Calculations on ordered Sn$_{0.75}$Ge$_{0.25}$O$_2$ (space group C2/m) with PBEsol yield a ΔE$_f$ of -1.8 eV/atom. Calculations on ordered ScGa$_{0.5}$Al$_{0.5}$O$_3$ (space group R3) with PBEsol yield a ΔE$_f$ of -3.1 eV/atom. Calculations on Li4Ag4SO3 (space group Imm2) with PBEsol (remark: doubtful: it includes the strain energy of another functional's geometry) yield a ΔE$_f$ of -0.9 eV/atom. With r2SCAN, we obtain for Hf$_2$ZrC$_3$ (space group C2/m) a ΔE$_f$ of -1.1 eV/atom. With MACE-MPA-0 (machine-learned potential), we obtain for ordered In$_{0.2}$Ga$_{0.4}$Al$_{0.4}$As$_{0.4}$P$_{0.6}$ (space group Cm) a ΔE$_f$ of -0.4 eV/atom. Calculations on hexagonal Laves phase CaMg$_2$ with PBE (remark: doubtful: it includes the strain energy of another functional's geometry) yield a ΔE$_f$ of -0.1 eV/atom. As measured, it has a formation enthalpy of -39.3 kJ/mol. With r2SCAN, we obtain for ordered TiGa$_{0.5}$Al$_{0.5}$ (space group Pmmm) a ΔE$_f$ of -0.5 eV/atom. With LDA, we obtain for HfTi2N2O (space group I4mm) a ΔE$_f$ of -2.4 eV/atom. With LAK, we obtain for orthorhombic BaGeO$_3$ (remark: doubtful: it includes the strain energy of another functional's geometry) a ΔE$_f$ of -2.6 eV/atom. With MACE-MPA-0 (machine-learned potential), we obtain for SrCl2 (space group P-62m) a ΔE$_f$ of -2.6 eV/atom. Experimentally, SrCl2 (Fm-3m) has a formation enthalpy of -828.4 kJ/mol (298 K). With r2SCAN+rVV10, we obtain for Ba$_3$Al$_3$Si$_2$Ge (space group R32) (remark: doubtful: it includes the strain energy of another functional's geometry) a ΔE$_f$ of -0.5 eV/atom. Calculations on monoclinic InGaO$_3$ (space group C2/m) with PBEsol (remark: doubtful: it includes the strain energy of another functional's geometry) yield a ΔE$_f$ of -1.8 eV/atom. With PBEsol, we obtain for Ga5As4Sb (space group R3m) (remark: doubtful: it includes the strain energy of another functional's geometry) a ΔE$_f$ of -0.3 eV/atom. Calculations on a sheet of Hf2Sn2Se3STe4 with PET-OMat-S (machine-learned potential) yield a ΔE$_f$ of -0.6 eV/atom. With PET-OMat-S (machine-learned potential), we obtain for ordered Cs$_{0.5}$Rb$_{0.5}$MgBr$_{1.5}$I$_{1.5}$ (space group P-6m2) a ΔE$_f$ of -1.6 eV/atom. Calculations on Ta$_3$MoWC$_5$ (space group Imm2) with revPBE yield a ΔE$_f$ of -0.3 eV/atom. With PBE, we obtain for Al$_7$P$_3$SbAs$_3$ (space group P1) a ΔE$_f$ of -0.5 eV/atom. With LDA, we obtain for a sheet of MnFeSSe (space group Pmm2) (1 layer) (remark: doubtful: it includes the strain energy of another functional's geometry) a ΔE$_f$ of -0.4 eV/atom. Calculations on Ti$_5$C$_2$N$_3$ (space group C2/m) with PBE yield a ΔE$_f$ of -1.4 eV/atom. Calculations on ordered ZrSe$_{1.25}$S$_{0.75}$ (space group P1) with r2SCAN yield a ΔE$_f$ of -1.6 eV/atom. Calculations on ordered Ga$_{0.6}$Al$_{0.4}$Sb (space group Imm2) with PBEsol yield a ΔE$_f$ of -0.1 eV/atom. Calculations on a 2D slab of VGe$_2$As (space group R3m) (1 layer) with LDA (remark: doubtful: it includes the strain energy of another functional's geometry) yield a ΔE$_f$ of 0.2 eV/atom. With PBE, we obtain for Ti$_5$VC$_6$ (space group C2/m) (remark: doubtful: it includes the strain energy of another functional's geometry) a ΔE$_f$ of -0.9 eV/atom. With PBEsol, we obtain for Zn$_3$S$_2$Se (space group P3m1) a ΔE$_f$ of -0.8 eV/atom. Calculations on a 2D slab of NbWS$_3$Se (space group Cm) (1 layer) with PBE+D3(BJ) yield a ΔE$_f$ of -0.9 eV/atom. With PBE, we obtain for Lu2GeSiO7 (space group Cm) (remark: doubtful: it includes the strain energy of another functional's geometry) a ΔE$_f$ of -2.8 eV/atom. With r2SCAN+D3(BJ), we obtain for a 2D slab of CdI2-type MgI$_2$ (1 layer) (remark: doubtful: it includes the strain energy of another functional's geometry) a ΔE$_f$ of -1.4 eV/atom. With revPBE, we obtain for NaLi$_2$Sc$_3$N$_3$Cl$_3$ (space group Cm) (remark: doubtful: it includes the strain energy of another functional's geometry) a ΔE$_f$ of -1.4 eV/atom. Calculations on YCI (space group C2/m) with vdW-DF-cx (remark: doubtful: it includes the strain energy of another functional's geometry) yield a ΔE$_f$ of -1.1 eV/atom. With LAK, we obtain for Pb$_2$BiSb$_3$O$_6$S$_6$ (space group P1) (remark: doubtful: it includes the strain energy of another functional's geometry) a ΔE$_f$ of -0.9 eV/atom. With PBEsol, we obtain for Lu$_4$Ag$_2$LiCuS$_8$ (space group Cm) a ΔE$_f$ of -1.5 eV/atom. With LDA, we obtain for Ag$_2$CuNiAu$_4$Sn$_4$ (space group C2/m) (remark: doubtful: it includes the strain energy of another functional's geometry) a ΔE$_f$ of -0.1 eV/atom.